Calculated properties

Compound & Space group & System & Method & Result \\
\hline
Ti3WRu2 (1 1 0) & #123 & slab thickness = 8.7 Å & DFT-r2SCAN & surface energy per unit area 2.83 J/m² \\
Zr4Au4Al3Ga & #215 & - & DFT-PBEsol & electron effective mass 0.32 m₀ \\
Hf3Rh2PdGaAl2 & #8 & Co at the Rh position (Co_{Rh}), 1/6 substitution & DFT-PBEsol & DOS within ~0.4 eV of E_F 0.478 states/eV per atom \\
Pd2ZnIn & P4/mmm & Si substituting for In, 1 in 8 & r2SCAN+SOC & DOS within ~0.4 eV of E_F 0.333 states/eV per atom \\